DFT (r2SCAN) predicts that Ti2PdSi2 (P4/mbm, No. 127) has a N_3d(EF) of Ti in states/(eV·Ti atom) of 0.96, a N_4d(EF) of Pd in states/(eV·Pd atom) of 0.21 and a N_3p(EF) of Si in states/(eV·Si atom) of 0.082.
DFT (r2SCAN) predicts that FeIr5 (P2/m) has a N_3d(EF) of Fe in states/(eV·Fe atom) of 0.54 and a N_5d(EF) of Ir in states/(eV·Ir atom) of 0.75.